Simulation summary

Task: estimate the TASK result for interstitial H near the interface of Al2O3 on As-terminated In0.5Ga0.5As(001) (5.0 Å into the amorphous Al2O3 from interface 1, the upper As-terminated (001) face of In0.5Ga0.5As against Al2O3, bonded to 1 O at charge +1, bonded to 2 Al at charge -1) (remark: one site in one model; shallow levels aren't counted; its depth differs with its charge).
Answer: charge state with the lowest formation energy at every Fermi level in the In0.5Ga0.5As gap -1 e